Within LAK, Y6ScGaN8 (space group P2/m) (+3% biaxial strain in the (001) plane) is found to have a theoretical smallest direct gap of 0.906 eV.
YPd4Cu2Si (space group R-3m) (+1.5% biaxial strain in the (0001) plane, other dimensions held) was studied in HSE, where its density of states within about 0.2 eV of the Fermi level equals 0.373 states/eV per atom, its energy relative to the unstrained cell equals 6.484 meV/atom and its mean in-plane stress, positive in tension equals 4.319 GPa.
Within GGA-PBEsol, SmAg2Ge2 (space group I4/mmm) (-2% biaxial strain in the (001) plane) is found to have a net magnetic moment of 1.13 μB per atom.
Zr2TiCo3Cu6 (space group Fmmm) (-1.6% biaxial strain in the (001) plane) was studied in r²SCAN, where its longest distance from Ti to its first shell of neighbours equals 2.669 Å and its strain normal to the (001) plane equals 2.334 %.
MgTaRh2 (space group Fm-3m) was studied in MACE-MPA-0 (machine-learned potential), where its formation energy equals -0.58 eV per atom.
Co2Cu4AgTi (space group Pmm2) was studied in GGA-PBEsol, where its density of states within about 0.2 eV of the Fermi level equals 0.662 states/eV per atom, its spin polarisation near the Fermi level equals -39.36 % and its largest spin moment on one atom equals 1.154 μB.
BeCo2Si (space group P4/mmm) was studied in PET-OMat-S (machine-learned potential), where its volume equals 9.6 Å³ per atom.
Within SOGGA11, Rh4CuAl5 (space group P4/mmm) (-2.4% biaxial strain in the (001) plane) is found to have an energy relative to the unstrained cell of 14.94 meV/atom and a mean in-plane stress, positive in tension of -6.747 GPa.
Within N12, Ta5W4Co (space group P4/mmm) is found to have a volume of 16.1 Å³ per atom.
Within HSE06+D3, C2F6Zn (space group P21/c) (at 2 GPa) is found to have a theoretical smallest direct gap of 6.577 eV.
chalcopyrite BeSiN2 (space group I-42d) was studied in GGA-PBEsol, where its formation energy equals -1.30 eV per atom.
Within PET-OMat-S (machine-learned potential), Ti2SSe3 (space group Pmm2) (remark: doubtful: it includes the strain energy of another functional's geometry) is found to have a formation energy of -1.02 eV per atom.